Q: What does DFT-r2SCAN give for a (010) slab of diniobium pentoxide (Nb2O5) (space group Pmmn) (film 12.9 angstroms in thickness)?
A: The surface formation energy is 0.80 J m⁻².